DFT results

When an intact N2 molecule in the interstitial space of amorphous In–Ga–Zn oxide (In/Ga/Zn = 1/3/2) (net charge 0, intact N2 molecule, not metal-bound at either N) is calculated with r2SCAN meta-GGA (remark: a learned potential made the glass), the N-N bond length is 1.094 Å, the highest harmonic wavenumber of the defect's atoms, with the host held is 2395 cm-1 and the mean Bader charge of that N is -0.04 e.
When an interstitial N2 molecule in amorphous InGaZnO4 (cooled at 270 K/ps) (charge 0, as an N2 molecule, with N bonded to no metal, and N bonded to no metal) is calculated with r2SCAN meta-GGA (remark: a learned potential made the glass), the N-N bond length is 1.095 Å, the highest harmonic wavenumber of the defect's atoms, with the host held is 2379 cm-1 and the mean Bader charge of that N is -0.05 e.
We ran r2SCAN meta-GGA on N2 as a molecular interstitial in an amorphous oxide with cation composition Ga:Zn = 2:1 (net charge 0, intact N2 molecule, not metal-bound at either N) (remark: a learned potential made the glass) and found that its N-N bond length is 1.093 Å, its highest harmonic wavenumber of the defect's atoms, with the host held is 2415 cm-1 and its mean Bader charge of that N is -0.02 e.
We ran r2SCAN meta-GGA on an intact N2 molecule in the interstitial space of amorphous In–Ga–Zn oxide (In/Ga/Zn = 1/4/1) (net charge 0, intact N2 molecule, not metal-bound at either N) (remark: a learned potential made the glass) and found that its N-N bond length is 1.096 Å, its highest harmonic wavenumber of the defect's atoms, with the host held is 2362 cm-1 and its mean Bader charge of that N is -0.05 e.
We ran r2SCAN meta-GGA on an intact N2 molecule in the interstitial space of amorphous In–Ga–Zn oxide (In/Ga/Zn = 3/1/1) (net charge 0, intact N2 molecule, not metal-bound at either N) (remark: a learned potential made the glass) and found that its N-N bond length is 1.093 Å, its highest harmonic wavenumber of the defect's atoms, with the host held is 2406 cm-1 and its mean Bader charge of that N is -0.03 e.
We ran r2SCAN meta-GGA on an interstitial N2 molecule in amorphous In-Ga-Zn oxide (In:Ga:Zn = 2:1:2) (charge 0, as an N2 molecule, with N bonded to Zn at 2.34 Å, and N bonded to no metal) (remark: a learned potential made the glass) and found that its N-N bond length is 1.097 Å, its highest harmonic wavenumber of the defect's atoms, with the host held is 2337 cm-1 and its mean Bader charge of that N is -0.07 e.
We ran r2SCAN meta-GGA on an intact N2 molecule in the interstitial space of amorphous In–Ga–Zn oxide (In/Ga/Zn = 2/2/1) (charge 0, as an N2 molecule, with N bonded to Zn at 2.25 Å, and N bonded to no metal) (remark: a learned potential made the glass) and found that its N-N bond length is 1.095 Å, its highest harmonic wavenumber of the defect's atoms, with the host held is 2379 cm-1 and its mean Bader charge of that N is -0.03 e.
When N2 as a molecular interstitial in an amorphous oxide with cation composition In:Ga = 1:1 (charge 0, as an N2 molecule, with N bonded to In at 2.44 Å, and N bonded to In at 2.47 Å) is calculated with r2SCAN meta-GGA (remark: a learned potential made the glass), the N-N bond length is 1.095 Å, the highest harmonic wavenumber of the defect's atoms, with the host held is 2360 cm-1 and the mean Bader charge of that N is -0.07 e.
When N2 as a molecular interstitial in an amorphous oxide with cation composition In:Ga = 2:1 (net charge 0, intact N2 molecule, not metal-bound at either N) is calculated with r2SCAN meta-GGA (remark: a learned potential made the glass), the N-N bond length is 1.096 Å, the highest harmonic wavenumber of the defect's atoms, with the host held is 2358 cm-1 and the mean Bader charge of that N is -0.07 e.
We ran r2SCAN meta-GGA on an intact N2 molecule in the interstitial space of amorphous In–Ga–Zn oxide (In/Ga/Zn = 10/1/1) (charge 0, as an N2 molecule, with N bonded to In at 2.64 Å, and N bonded to In at 2.47 Å) (remark: a learned potential made the glass) and found that its N-N bond length is 1.096 Å, its highest harmonic wavenumber of the defect's atoms, with the host held is 2359 cm-1 and its mean Bader charge of that N is -0.06 e.
We ran r2SCAN meta-GGA on N2 as a molecular interstitial in an amorphous oxide with cation composition Ga:Zn = 5:1 (net charge 0, intact N2 molecule, not metal-bound at either N) (remark: a learned potential made the glass) and found that its N-N bond length is 1.093 Å, its highest harmonic wavenumber of the defect's atoms, with the host held is 2398 cm-1 and its mean Bader charge of that N is -0.03 e.
We ran r2SCAN meta-GGA on N2 as a molecular interstitial in an amorphous oxide with cation composition Ga:Zn = 1:2 (net charge 0, intact N2 molecule, not metal-bound at either N) (remark: a learned potential made the glass) and found that its N-N bond length is 1.094 Å, its highest harmonic wavenumber of the defect's atoms, with the host held is 2403 cm-1 and its mean Bader charge of that N is -0.02 e.